According to r²SCAN+D3(BJ), YMg2SbO6 (R3) (on the lattice of YCd2SbO6) has a lowest optical phonon at the zone centre (negative if imaginary) of 145.2 cm⁻¹, a mean electronic relative permittivity of 3.635, a long-wavelength refractive index (mean over directions) of 1.907 and a birefringence (extraordinary less ordinary index) of -0.040.
According to r2SCAN, NiCs2F6 (Fm-3m) has a lowest optical phonon at the zone centre (negative if imaginary) of 67.54 cm⁻¹, a mean lattice thermal conductivity at 300 K of 1.359 W/(m K) and a mean lattice thermal conductivity at 300 K with a single isotope of each element of 1.359 W/(m K).
At the r2SCAN level, InAuHf (F-43m) shows a lowest optical phonon at the zone centre (negative if imaginary) of 138.2 cm⁻¹, a mean lattice thermal conductivity at 300 K of 13.33 W/(m K) and a mean lattice thermal conductivity at 300 K with a single isotope of each element of 13.39 W/(m K).
At the r²SCAN+rVV10 level, V2TiS4Se2 (P-3m1) (keeping the TiSn2S4Se2 lattice) shows a lowest optical phonon at the zone centre (negative if imaginary) of -192.4 cm⁻¹.
According to SevenNet-0 (machine-learned potential), GaCdSbTe (R3m) (under biaxial strain of +2.25% in the (0001) plane, other dimensions fixed) has a lowest optical phonon at the zone centre (negative if imaginary) of 36.97 cm⁻¹.
According to PBE0, Rb2CaF4 (I4/mmm) has a lowest optical phonon at the zone centre (negative if imaginary) of 47.61 cm⁻¹.
At the PET-OMat-S (machine-learned potential) level, Al2Ga2PSb3 (R3m) shows a lowest optical phonon at the zone centre (negative if imaginary) of 39.27 cm⁻¹.
According to HSEsol, ZrLiSe2 (P-3m1) (+1.5% [0001] uniaxial strain, lateral dimensions fixed) has a lowest optical phonon at the zone centre (negative if imaginary) of 147.3 cm⁻¹.
According to EAM (force field), NiPd2CoFe2 (P4mm) has a lowest optical phonon at the zone centre (negative if imaginary) of 87.28 cm⁻¹.
According to HISS, InLuSe2 (R3m) (under biaxial strain of -0.5% in the (0001) plane) has a lowest optical phonon at the zone centre (negative if imaginary) of 38.44 cm⁻¹.
At the PET-OMat-S (machine-learned potential) level, Hg2AgBS4 (I-4) shows a lowest optical phonon at the zone centre (negative if imaginary) of 18.15 cm⁻¹.
At the SevenNet-l3i5+D3(BJ) (machine-learned potential) level, Sn3S2Se4 (P3m1) (+1% [0001] uniaxial strain, lateral dimensions fixed) shows a lowest optical phonon at the zone centre (negative if imaginary) of 18.82 cm⁻¹.
According to SevenNet-l3i5 (machine-learned potential), KCuO (I4/mmm) (-1.5% biaxial strain in the (001) plane) has a lowest optical phonon at the zone centre (negative if imaginary) of 55.39 cm⁻¹.
At the PBEsol level, In2SnBi2 (C2/m) (+1% biaxial strain in the (100) plane) shows a lowest optical phonon at the zone centre (negative if imaginary) of 19.66 cm⁻¹.
At the SevenNet-0 (machine-learned potential) level, ZnAuLa2Si2 (P-6m2) shows a lowest optical phonon at the zone centre (negative if imaginary) of 57.07 cm⁻¹.
According to PET-OMat-S+D3(BJ) (machine-learned potential), ZrSiC2 (P3m1) (at 10 GPa) has a lowest optical phonon at the zone centre (negative if imaginary) of 155.0 cm⁻¹.